Computed values

crystal & system & theory & remark & isotropic ²⁷Al hyperfine coupling a [MHz] & axial ²⁷Al hyperfine coupling b (A∥ = a + 2b) [MHz] \\
\hline
w-aluminum nitride & vacancy–calcium complex (V_{N}–Ca_{Al}), charge +1, spin 1/2, about Cs symmetry, nucleus: Al with 4 N at 1.87 to 1.93 Å, 2.97 Å from the atom with the most spin, mean of 2 alike & PBEsol on HSE06 geometries & the isotropic part lacks core polarization & 9.05 & 0.52 \\
alpha-alumina & niobium dopant on an aluminum site (Nb_{Al}), charge 0, spin 1, about C3 symmetry, nucleus: Al with 6 O at 1.82 to 1.99 Å, 3.24 Å from the atom with the most spin, mean of 3 alike & HSE06 hybrid DFT & the isotropic part lacks core polarization & 7.90 & 0.67 \\